First-principles data

| Crystal | Symmetry | Functional | Result |
|---|---|---|---|
| Sr3Cu2Zn2As4 | P-3m1 | r2SCAN | shortest Cu–As distance 2.45 Å; shortest Zn–As distance 2.55 Å; shortest Sr–As distance 3.14 Å |
| Eu2BN2Br | R-3m | r2SCAN | shortest B–N distance 1.34 Å; shortest Eu–N distance 2.47 Å; shortest Eu–Br distance 3.24 Å |